Calculated properties

At the DFT-r2SCAN level, Pt₆AgSn (space group P4/mmm, tetragonal) shows an imaginary dielectric function ε2 (interband only) at 0.5 eV of 67, an imaginary dielectric function ε2 (interband only) at 0.75 eV of 55, an imaginary dielectric function ε2 (interband only) at 1 eV of 38, an imaginary dielectric function ε2 (interband only) at 1.25 eV of 32, an imaginary dielectric function ε2 (interband only) at 1.5 eV of 31 and an imaginary dielectric function ε2 (interband only) at 2 eV of 26.
At the DFT-r2SCAN level, Li₂GeSiS₄ (space group Pmn2₁, orthorhombic) shows an energy above hull (E_hull) of 33 meV atom⁻¹, a crystal binding energy relative to isolated atoms of 3.89 eV per atom and a density ρ of 2.47 g/cm3.
At the DFT-r2SCAN level, MoPt₆Cu (space group P4/mmm, tetragonal) shows a Mo-site Vzz of -1.62 ×10²¹ V/m², an electric field gradient asymmetry η at the molybdenum nucleus of 0.00, an unsigned quadrupole coupling constant (QCC) of Mo of 0.864 MHz, a highest NQR transition frequency for Mo of 0.259 MHz, a Cu-site Vzz of 0.57 ×10²¹ V/m² and an electric field gradient asymmetry η at the copper nucleus of 0.00.
According to r2SCAN+rVV10 shifted to the HSE06 gap, C₁₄H₉ClN₂ (space group P2₁, monoclinic) has a refractive index at 589 nm at 36° to the c axis of 2.00, a real part of the refractive index for E ∥ b at 589 nm of 2.15 and a 589 nm refractive index along an indicatrix axis inclined at 50° to a of 2.16.
At the DFT-r2SCAN level, Ca₂Ir₃Ga (space group R3̄m, rhombohedral) shows a dip position in the reflection spectrum of 740 nm and a reflectivity at the bottom of the spectral dip of 61 %.
According to DFT-r2SCAN, Ca3Pt2Si4 (space group C2/m) has a C46 of -8.8 GPa.
At the DFT-r2SCAN level, La₆Cu₂Al (space group Immm, orthorhombic) shows a (ρλ)_max (worst transport axis) of 29.5 ×10⁻¹⁶ Ω m².
According to r2SCAN+U, KCoO2 (space group I-42d) has an unsigned quadrupole coupling constant (QCC) of Co of 135 MHz, a highest NQR transition frequency for Co of 29.0 MHz, an O-site Vzz of 6.10 ×10²¹ V/m², an electric field gradient asymmetry η at the oxygen nucleus of 0.57, an unsigned quadrupole coupling constant (QCC) of O of 3.77 MHz and a highest NQR transition frequency for O of 1.07 MHz.
At the DFT-r2SCAN level, Ba₂In₂Sn₃ (space group C2/m, monoclinic) shows an electron occupation of the 5p subshell per barium atom of 6.0, an EF-referenced center of mass of the occupied Ba 5p partial DOS of -14.13 eV, an electron occupation of the 5s subshell per indium atom of 1.4, an EF-referenced center of mass of the occupied In 5s partial DOS of -5.20 eV, an electron occupation of the 5p subshell per indium atom of 2.2 and an EF-referenced center of mass of the occupied In 5p partial DOS of -2.84 eV.
At the r2SCAN+U level, CsNiFeF₆ (space group Imma, orthorhombic) shows a cell volume per atom of 15.5 Å3/atom.
At the DFT-r2SCAN level, SrLaGa₂ (space group P2₁/m, monoclinic) shows an unsigned quadrupole coupling constant (QCC) of La of 32.8 MHz and a highest NQR transition frequency for La of 7.02 MHz.
At the DFT-r2SCAN level, Sr4ZnGa2 (space group I4/mmm) shows a compression modulus of 26 GPa.
According to r2SCAN+rVV10, YIrBi (space group F-43m) has a lightness (L*) of 67, an a* of 8, a CIELAB b* of -9 and a CIELAB chroma C* of 12.
According to DFT-r2SCAN, SrIn2GeSi (space group P3m1) has an average imaginary part of the interband relative permittivity (800–2500 nm) of 4.5.
At the r2SCAN+rVV10 level, Sb₃O₂S₂ (space group C2/m, monoclinic) shows a plasma frequency ωp of 2.84 eV, a Fermi velocity vF (rms) of 4.93 ×10⁵ m/s, a product of electrical resistivity ρ and carrier mean free path λ of 32.7 ×10⁻¹⁶ Ω m², an ωp,min of 1.76 eV, a ħω_p (max) of 4.08 eV and a ρ0λ along the best axis of 18.4 ×10⁻¹⁶ Ω m².
According to DFT-r2SCAN, Zn₂InGa₃ (space group C2/m, monoclinic) has an electron occupation of the 4s subshell per gallium atom of 1.3, an EF-referenced center of mass of the occupied Ga 4s partial DOS of -6.13 eV, an electron occupation of the 4p subshell per gallium atom of 2.3 and an EF-referenced center of mass of the occupied Ga 4p partial DOS of -3.71 eV.
At the DFT-r2SCAN level, SrHF (strontium hydride fluoride) (space group Pnma, orthorhombic) shows an electron effective mass of 1.10 m₀.
At the DFT-r2SCAN level, BiInTe (space group Pnma, orthorhombic) shows a r2SCAN band gap before spin-orbit correction of 0.78 eV.
At the r2SCAN+rVV10 level, Cs₃RuCl₇ (space group P4/mbm, tetragonal) shows an average QTAIM charge of Cs of 0.88 e, an average QTAIM charge of Ru of 1.44 e and an average QTAIM charge of Cl of -0.58 e.
According to r2SCAN+rVV10, Y5CuBi3 (space group P-62m) has a (ρλ)_max (worst transport axis) of 40.0 ×10⁻¹⁶ Ω m² and a transport spin polarization Pt of 11 %.
At the DFT-r2SCAN level, ZrNb (space group Pmmn) shows a formation enthalpy of 0.07 eV per atom.
At the r2SCAN+rVV10 level, Rb4PdSbCl12 (space group P4/mmm) shows a m(Pd) of 0.07 Bohr magnetons and a m(Sb) of 0.11 Bohr magnetons.
According to DFT-r2SCAN, TbCo₁₂B₆ (space group R3̄m, rhombohedral) has a compression modulus of 218 GPa.
According to DFT-r2SCAN, Ti2MoIr (space group P4/mmm) has an unscreened Drude plasma energy of 5.42 eV, a minimum unscreened ħω_p over polarizations of 5.06 eV, a lowest plasmon energy of 11.60 eV, a LSPR quality factor −ε′/ε″ (λ = 633 nm) of 0.00, a fraction of incident sunlight absorbed by an opaque specimen of 39 % and a luminous transmittance of a 10 nm thick film of 14 %.